Computed values

Calculations on the gas-phase dissociative electron attachment e⁻ + Ge(MeCp)2 → Ge(MeCp) + MeCp⁻ with PBE0-D3(BJ)//ωB97X-D3(BJ) (remark: not checked against measurements) yield a thermochemical threshold Eth(0 K) of 1.12 eV.